{"formula": "ordered Ta0.8Nb0.2C", "sg": "R-3m", "xc": "rSCAN", "electronic density of states near the Fermi level (within about 0.4 eV) [states/eV per atom]": 0.323}